With optB88-vdW//rev-vdW-DF2, we obtain for the reaction CCHCHCHCHC* → CHCHCHC* + CHC* on Si-terminated Mo3Si(110) (remark: the same calculation in rev-vdW-DF2 missed its lab check) a reaction barrier measured from the adsorbed reactant of 1.25 eV.